Computed values

Crystal  Space group  Theory  Shear modulus (VRH average) [GPa]  Polycrystalline Young's modulus (Hill) [GPa]  C11 [GPa]  C12 [GPa]  C13 [GPa]  C33 [GPa]
tetragonal MgCu2Sn  P4/mmm  PET-OMAD-S (machine-learned potential)  30.19  80.71  135.5  45.82  66.04  115.1